Calculated properties

HSE predicts that YPd6Al [P4/mmm] has a DOS within ~0.4 eV of E$_F$ of 0.454 states/eV per atom.

GGA-PBEsol gives CaRhN [P4/mmm] a DOS within ~0.4 eV of E$_F$ of 0.412 states/eV per atom.